Simulation summary

compound & space group & theory & mean hole effective mass mh* [m_e] \\
\hline
TlIn3S5 & C2/m & r²SCAN, without spin-orbit coupling, averaged at 300 K, over all directions & 1.49 \\